{"compound": "pristine Ru(0001) against a methylated amorphous SiO₂ model of SiOCH bearing 2.8 Si-CH₃ and 1.4 OH groups per nm²", "system": "initial uptake of RuO4 with no inhibitor, precursor pressure of 10 Pa", "method": "transition-state theory on optB88-vdW//r2SCAN+rVV10 (no better than guessing on published processes)", "remark": "r2SCAN+rVV10 missed its lab check on sticking probabilities; first steps on ideal surfaces, not a film's selectivity; one patch of a glass that a learned potential made; the slab may have a lower form; this approach missed its lab check on selectivity; uptake on Ru(0001) may be too high; uptake on SiOCH may be too low", "lg of the substrate-to-substrate uptake rate ratio, Ru(0001) divided by SiOCH, T = 150 °C": 12.0, "lg of the substrate-to-substrate uptake rate ratio, Ru(0001) divided by SiOCH, T = 250 °C": 10.5, "lg of the substrate-to-substrate uptake rate ratio, Ru(0001) divided by SiOCH, T = 350 °C": 9.5}